Simulation summary

Task: estimate the HSE06 on r2SCAN geometries result for an O atom (bonded to 1 Ga and 2 Zn; 2.74 Å from the defect) at interstitial H (charge -1; as a hydroxyl; nearest metals Ga at 2.4 Å, Zn at 2.5 Å, Ga at 2.5 Å, Zn at 2.7 Å and Zn at 2.8 Å) in amorphous phase of InGaZnO4 (3 K/ps quench) (remark: such values missed their lab check; a learned potential made the glass; it may ionize in a larger cell; metals trap two of the electrons, and in HSE06 such forms are almost never as stable as charge +1; includes a lasting rearrangement of the glass).
Answer: quadrupole coupling C_Q of ¹⁷O 5.21 MHz

Q: What does transition-state theory on HSE06-D3(BJ)//r2SCAN+rVV10 give for the reaction O-H* + MoO2Cl2 → O-MoO2Cl* + HCl at a full inhibitor layer of CF3COOH (bound by CF3COOH + OH* → C2O2F3* + H2O; 3.4 per nm²), less one molecule per cell, on amorphous SiO2 with 4.1 OH/nm² (lateral cell area 1.45 nm², under 10 Pa of gas) (remark: not checked against measurements; one patch of a glass that a learned potential made; the slab has a lower form; with estimated vibrations)?
A: The log10 of the net rate per site in s⁻¹, ignoring competing reactions (250 °C) is -3.9, the log10 of the net rate per site in s⁻¹, ignoring competing reactions (400 °C) is -3.3 and the log10 of the net rate per site in s⁻¹, ignoring competing reactions (550 °C) is -2.9.